{"compound": "α-cristobalite SiO2(101) with 4.9 single silanols per nm²", "system": "band of the rock of CH3 bonded to Si (mixed with the motion of the slab's own bonds; the 3rd highest in wavenumber of 3 such; one mode per cell) at the reacting site after the step O-H* + SiMe3(NMe2) → O-SiMe3* + HNMe2, 1.6 nm² cell", "method": "r2SCAN+rVV10", "remark": "such values missed their lab check in r2SCAN+rVV10; the product may have lower forms; less sure, as it couples to atoms that were held", "harmonic frequency [cm⁻¹]": 678}